Calculated properties

When gallium hopping between interstitial positions in zinc-blende ZnS (No. 216) (path: the lowest for long-range travel, charge +3) is calculated with DFT (PBEsol) (remark: a rival form or path lies close; not checked against measurements), the pressure derivative of the migration barrier, dE_m/dP is 2.7 Å^3, the strain derivative of the migration barrier for biaxial strain in the (001) plane (tensile positive), minimum over orientations is -63 meV/%, the biaxial strain sensitivity of the activation energy for migration, (001) plane, tension positive, signed maximum over orientations is 21 meV/%, the min. dE_m/dε over orientations (uniaxial stress ∥ [110], tensile ε > 0) is -32 meV/% and the highest change in migration barrier per unit tensile strain over all orientations, uniaxial stress along [110] is 27 meV/%.
When Vac_O-mediated Cl_O diffusion in wurtzite beryllium oxide (path: the lowest for long-range travel within one plane, charge +3) is calculated with DFT (r2SCAN) (remark: the pair may not be bound; a rival form or path lies close; not checked against measurements), the pressure derivative of the migration barrier, dE_m/dP is 2.6 Å^3, the biaxial strain sensitivity of the activation energy for migration, (001) plane, tension positive is -77 meV/%, the min. dE_m/dε over orientations (uniaxial stress ∥ [100], tensile ε > 0) is -53 meV/% and the highest change in migration barrier per unit tensile strain over all orientations, uniaxial stress along [100] is 19 meV/%.
We ran hybrid DFT (HSE06) on palladium hopping between interstitial positions in wurtzite zinc oxide (path: the lowest for long-range travel, charge 0) (remark: a rival form or path lies close; not checked against measurements) and found that its pressure derivative of the migration barrier, dE_m/dP is 0.2 Å^3, its biaxial strain sensitivity of the activation energy for migration, (001) plane, tension positive is -5 meV/%, its min. dE_m/dε over orientations (uniaxial stress ∥ [100], tensile ε > 0) is -7 meV/% and its highest change in migration barrier per unit tensile strain over all orientations, uniaxial stress along [100] is 3 meV/%.
When Vac_O-mediated F_O diffusion in cubic scandium oxide (No. 206) (path: the lowest for long-range travel, charge +1) is calculated with DFT (PBEsol) (remark: a rival form or path lies close; not checked against measurements), the pressure derivative of the migration barrier, dE_m/dP is 2.2 Å^3, the strain derivative of the migration barrier for biaxial strain in the (001) plane (tensile positive), minimum over orientations is -111 meV/%, the biaxial strain sensitivity of the activation energy for migration, (001) plane, tension positive, signed maximum over orientations is 83 meV/%, the min. dE_m/dε over orientations (uniaxial stress ∥ [110], tensile ε > 0) is -46 meV/% and the highest change in migration barrier per unit tensile strain over all orientations, uniaxial stress along [110] is 51 meV/%.
We ran DFT (r2SCAN) on Sb migration by the interstitial mechanism in HfSiO4 (I41/amd) (path: the lowest for long-range travel along one line, charge -1) (remark: a rival form or path lies close; not checked against measurements) and found that its pressure derivative of the migration barrier, dE_m/dP is 0.1 Å^3, its biaxial strain sensitivity of the activation energy for migration, (001) plane, tension positive is -131 meV/% and its slope of the hopping barrier versus tensile strain for uniaxial loading along [100] is -62 meV/%.
We ran RPBE on Vac_Ta-mediated Co_Ta diffusion in tantalum (Ta) (No. 229) (path: the lowest for long-range travel) (remark: the same calculation in PBEsol missed its lab check) and found that its pressure derivative of the migration barrier, dE_m/dP is 3.2 Å^3, its strain derivative of the migration barrier for biaxial strain in the (110) plane (tensile positive), minimum over orientations is -52 meV/%, its biaxial strain sensitivity of the activation energy for migration, (110) plane, tension positive, signed maximum over orientations is -22 meV/% and its slope of the hopping barrier versus tensile strain for uniaxial loading along [100] is -9 meV/%.
We ran DFT (r2SCAN) on tin hopping between interstitial positions in cubic calcium fluoride (path: the lowest for long-range travel, charge +2) (remark: depends on the cell's size; a rival form or path lies close; not checked against measurements) and found that its pressure derivative of the migration barrier, dE_m/dP is 5.4 Å^3, its biaxial strain sensitivity of the activation energy for migration, (001) plane, tension positive is -44 meV/%, its min. dE_m/dε over orientations (uniaxial stress ∥ [110], tensile ε > 0) is -61 meV/% and its highest change in migration barrier per unit tensile strain over all orientations, uniaxial stress along [110] is 38 meV/%.
We ran DFT (r2SCAN) on germanium hopping between interstitial positions in zircon-type ZrSiO₄ (path: the lowest for long-range travel along one line, charge +4) (remark: depends on the cell's size; a rival form or path lies close; not checked against measurements) and found that its pressure derivative of the migration barrier, dE_m/dP is -2.9 Å^3, its biaxial strain sensitivity of the activation energy for migration, (001) plane, tension positive is 2 meV/%, its min. dE_m/dε over orientations (uniaxial stress ∥ [100], tensile ε > 0) is -76 meV/% and its highest change in migration barrier per unit tensile strain over all orientations, uniaxial stress along [100] is 78 meV/%.
We ran hybrid DFT (HSE06) on tin hopping between interstitial positions in c-boron nitride (path: the lowest for long-range travel, charge +2) (remark: a rival form or path lies close; not checked against measurements) and found that its pressure derivative of the migration barrier, dE_m/dP is 1.4 Å^3, its strain derivative of the migration barrier for biaxial strain in the (001) plane (tensile positive), minimum over orientations is -143 meV/%, its biaxial strain sensitivity of the activation energy for migration, (001) plane, tension positive, signed maximum over orientations is 1 meV/%, its min. dE_m/dε over orientations (uniaxial stress ∥ [110], tensile ε > 0) is -406 meV/% and its highest change in migration barrier per unit tensile strain over all orientations, uniaxial stress along [110] is 378 meV/%.
When chromium hopping between interstitial positions in theta-alumina (No. 12) (path: the lowest for long-range travel along one line, charge 0) is calculated with DFT (PBEsol) (remark: a rival form or path lies close; not checked against measurements), the pressure derivative of the migration barrier, dE_m/dP is -0.3 Å^3.
We ran DD-r2SCAN on carbon hopping between interstitial positions in C-type yttrium oxide (path: the lowest for long-range travel along one line, charge -2) (remark: a rival form or path lies close; not checked against measurements) and found that its pressure derivative of the migration barrier, dE_m/dP is -1.7 Å^3, its strain derivative of the migration barrier for biaxial strain in the (001) plane (tensile positive), minimum over orientations is 1 meV/%, its biaxial strain sensitivity of the activation energy for migration, (001) plane, tension positive, signed maximum over orientations is 40 meV/%, its min. dE_m/dε over orientations (uniaxial stress ∥ [110], tensile ε > 0) is -110 meV/% and its highest change in migration barrier per unit tensile strain over all orientations, uniaxial stress along [110] is 111 meV/%.
We ran RPBE on Vac_Au-mediated Sn_Au diffusion in face-centered cubic gold (path: the lowest for long-range travel) (remark: a rival form or path lies close; the same calculation in PBEsol missed its lab check) and found that its pressure derivative of the migration barrier, dE_m/dP is 3.3 Å^3, its strain derivative of the migration barrier for biaxial strain in the (111) plane (tensile positive), minimum over orientations is -21 meV/%, its biaxial strain sensitivity of the activation energy for migration, (111) plane, tension positive, signed maximum over orientations is -1 meV/%, its min. dE_m/dε over orientations (uniaxial stress ∥ [100], tensile ε > 0) is -34 meV/% and its highest change in migration barrier per unit tensile strain over all orientations, uniaxial stress along [100] is 14 meV/%.
When chromium hopping between interstitial positions in ZB indium phosphide (path: the lowest for long-range travel, charge +1) is calculated with DFT (r2SCAN) (remark: this method missed its lab check), the pressure derivative of the migration barrier, dE_m/dP is -0.5 Å^3, the strain derivative of the migration barrier for biaxial strain in the (001) plane (tensile positive), minimum over orientations is 1 meV/%, the biaxial strain sensitivity of the activation energy for migration, (001) plane, tension positive, signed maximum over orientations is 5 meV/%, the min. dE_m/dε over orientations (uniaxial stress ∥ [110], tensile ε > 0) is -4 meV/% and the highest change in migration barrier per unit tensile strain over all orientations, uniaxial stress along [110] is 8 meV/%.
When V migration by the vacancy mechanism in Ni (Fm-3m) (path: the lowest for long-range travel, on Ni's site, paired with a vacancy of Ni) is calculated with DFT (PBEsol) (remark: the same calculation in RPBE missed its lab check), the pressure derivative of the migration barrier, dE_m/dP is 1.7 Å^3, the strain derivative of the migration barrier for biaxial strain in the (111) plane (tensile positive), minimum over orientations is -37 meV/%, the biaxial strain sensitivity of the activation energy for migration, (111) plane, tension positive, signed maximum over orientations is -30 meV/%, the min. dE_m/dε over orientations (uniaxial stress ∥ [100], tensile ε > 0) is -87 meV/% and the highest change in migration barrier per unit tensile strain over all orientations, uniaxial stress along [100] is 40 meV/%.
We ran DFT (r2SCAN) on vanadium hopping between interstitial positions in baddeleyite (zirconia) (path: the lowest for long-range travel along one line, charge +2) (remark: a rival form or path lies close; not checked against measurements) and found that its pressure derivative of the migration barrier, dE_m/dP is 10.3 Å^3.
We ran DFT (r2SCAN) on bromine hopping between interstitial positions in rhombohedral lanthanum aluminate (path: the lowest for long-range travel, charge -1) (remark: rough, as the host's stress is far from linear; a rival form or path lies close; an unconfirmed saddle; not checked against measurements) and found that its pressure derivative of the migration barrier, dE_m/dP is 0.8 Å^3, its biaxial strain sensitivity of the activation energy for migration, (001) plane, tension positive is 10 meV/%, its min. dE_m/dε over orientations (uniaxial stress ∥ [100], tensile ε > 0) is -33 meV/% and its highest change in migration barrier per unit tensile strain over all orientations, uniaxial stress along [100] is 26 meV/%.